At the DFT-HSE06 level, CaNb2O4 (Pnnm, No. 58) shows a calculated smallest direct band-gap energy Eg,dir of 1.99 eV.
According to DFT-HSE06, Li2SnSiS4 (I-42m) has a calculated smallest direct band-gap energy Eg,dir of 2.58 eV.
According to DFT-HSE06, RbAg3HgS2 (P-3m1, No. 164) has a calculated smallest direct band-gap energy Eg,dir of 0.89 eV.
At the DFT-HSE06 level, CsTl2TaS4 (P-421c, No. 114) shows a calculated smallest direct band-gap energy Eg,dir of 3.20 eV.
At the HSEsol level, NaAgGeS3 (Cc) shows a calculated smallest direct band-gap energy Eg,dir of 2.59 eV and a crystal density of 3.57 g/cm3.
At the DFT-HSE06 level, silver bismuth telluride (P3m1, No. 156) shows a calculated smallest direct band-gap energy Eg,dir of 1.12 eV. Experimentally, AgBiTe2 (rocksalt (B1), Fm-3m) has a band gap of 0.3 eV.
At the DFT-HSE06 level, CuAlSiTe4 (I-4, No. 82) shows a calculated smallest direct band-gap energy Eg,dir of 1.29 eV.
At the DFT-HSE06 level, CsCa(OH)3 (P1) shows a calculated smallest direct band-gap energy Eg,dir of 6.13 eV.
According to DFT-HSE06, Rb2SrPtO4 (P2/c, No. 13) has a calculated smallest direct band-gap energy Eg,dir of 2.87 eV.
According to DFT-HSE06, Sr3Sn4O5Se6 (Cm, No. 8) has a calculated smallest direct band-gap energy Eg,dir of 2.42 eV.
At the DFT-HSE06 level, KScS2 (R-3m, No. 166) shows a calculated smallest direct band-gap energy Eg,dir of 3.72 eV.
According to r2SCANh, LiLuW2O8 (P2/c, No. 13) has a calculated smallest direct band-gap energy Eg,dir of 4.91 eV, a calculated band gap in the presence of spin-orbit coupling of 4.78 eV, a crystal density of 8.34 g/cm3 and a signed distance to the hull of all other phases (positive above) of -25 meV atom⁻¹.